monoclinic TaTi₃O₈ in P2, (111) face, top layer O, then O and O by r2SCAN => work function 4.2 eV
orthorhombic Yb₈Si₁₁ in Imm2, (011) face, top layer Si, then Yb by r2SCAN => work function 3.8 eV